Computed values

## am-InGaZnO$_{4}$, In atom (bonded to 5 O; 3.82 Å from the defect) at interstitial H (charge -1; as H on metal; nearest metals Zn at 1.6 Å, Ga at 1.9 Å, Zn at 2.7 Å, Zn at 3.0 Å and Zn at 3.6 Å)
r2SCAN results
remark: not checked against measurements; a learned potential made the glass; usually not the lowest form at this charge; without the cell's charged background, about 0.2 eV higher per unit of positive charge; with the core hole its sign may differ
In 1s XPS binding energy shift (initial-state approximation) referenced to the mean of all In sites in the defect-free film: -0.45 eV
In 1s binding energy shift in the initial-state approximation, relative to the same atom without the defect: -0.04 eV